Br1 Cl1 I2 Sr2 (space group Cm) was studied in rVV10 (remark: doubtful: the cell and its end members may not have kept one structure), where its ΔH_mix relative to SrBrI (C2/m) and SrClI (C2/m) equals 18.94 meV per atom.
Sr4BrCl3I4 (space group P1) was studied in HSE06 (remark: doubtful: it includes the strain energy of another functional's geometry), where its ΔH_mix relative to SrBrI (C2/m) and SrClI (C2/m) equals 12.85 meV per atom.